DFT results

DFT (r2SCAN) predicts that YFe7Co5 (Imm2) has a principal component of the electric field gradient at the yttrium site of 0.08 ×10²¹ V/m² and an yttrium electric field gradient (EFG) asymmetry parameter of 0.61.